Simulation summary

crystal & symmetry & theory & remark & formation energy [eV/atom] & lab value \\
\hline
ordered PtCo2Al0.5Ga2.5 & I4/mmm & PBEsol & - & -0.43 & - \\
PbSn3S3Se & Cm & PBEsol & - & -0.48 & - \\
TaSnS3Se & P3m1 & LAK & doubtful: it includes the strain energy of another functional's geometry & -0.72 & - \\
Zn2Pd2MgBa & P-3m1 & PBEsol & - & -0.49 & - \\
Sr2CaSbCl3 & P4/mmm & LDA & doubtful: it includes the strain energy of another functional's geometry & -2.02 & - \\
Fe2V & I4/mmm & MACE-MPA-0 (machine-learned potential) & - & -0.10 & - \\
Pb2GeSi7 & R3m & r²SCAN+SOC & doubtful: it includes the strain energy of another functional's geometry & 0.26 & - \\
Mg2C3 & C2/m & HSE06 & - & 0.17 & Mg2C3 (Pnnm): formation enthalpy = 80 kJ/mol (298 K) \\